Simulation summary

Calculations on AgInOS (P21/c) with GAM yield a cell volume per atom of 21.5 Å^3/atom. Calculations on Er1 Li1 Ni1 Sn1 (F-43m) with GGA-PBEsol yield a cell volume per atom of 16.8 Å^3/atom. With rVV10, we obtain for C<sub>14</sub>H<sub>10</sub>In<sub>2</sub>Cl<sub>4</sub>O<sub>4</sub> (P-1) (fixed C<sub>14</sub>H<sub>10</sub>Al<sub>2</sub>Cl<sub>4</sub>O<sub>4</sub> cell) a min. optical phonon freq. at Γ (imag. as negative) of 42.06 cm^-1. Calculations on Cd2 Mg1 O5 Zn2 (C2) with MACE-MPA-0 (machine-learned potential) yield a cell volume per atom of 14.0 Å^3/atom. Calculations on Ag1 Au1 Pd4 Sn4 (Pm) with MACE-MPA-0 (machine-learned potential) yield a bulk modulus K of 90 GPa. Calculations on Fe4 Ni3 (I4/mmm) with GGA-PBEsol yield a cell volume per atom of 11.0 Å^3/atom. With TPSS, we obtain for Ca3Y (Cmmm) an average DOS within approximately ±0.2 eV of the Fermi level of 1.879 states/eV per atom and a ⟨v<sub>F</sub>⟩ of 1.587 10⁵ m/s. With HSE, we obtain for NaGaSb (C2/m) (on the lattice of NaGaAs) a calculated minimum direct energy gap of 0.969 eV.